First-principles data

Compound	Space group	System	Method	Remark	Formation energy [eV per atom]
tetragonal dicalcium manganate (Ca2MnO4)	I4/mmm	-	r²SCAN	not the ground state	-2.83
monoclinic PdAuIn3	P2/m	-	MACE-MPA-0 (machine-learned potential)	-	-0.32
tetragonal SrAuBi	P4/nmm	-	r²SCAN	-	-0.72
hexagonal LuLiO2	P6_3/mmc	-	BEEF-vdW	-	-2.92
orthorhombic MoCoSi	Pnma	-	r2SCAN-L	-	-0.40
monoclinic TiSnSSe3	Cm	-	r2SCAN+D3(BJ)	-	-0.85
tetragonal HfCo8	I4/mmm	-	MACE-MPA-0 (machine-learned potential)	-	-0.05
ZrNb2VN4	P2/m	spins ferromagnetic	GGA-PBEsol	-	-1.35
monoclinic TaWSe5	C2/c	-	GAM	-	0.32
trigonal Ga3B3As4Bi2	P3m1	-	PET-MAD-S 1.6 (machine-learned potential)	-	0.09
tetragonal TaRu2Al5	I4/mmm	-	RPA@r2SCAN	-	-0.42
CdPbBiSb	I212121	-	OFR2	doubtful: it includes the strain energy of another functional's geometry	0.09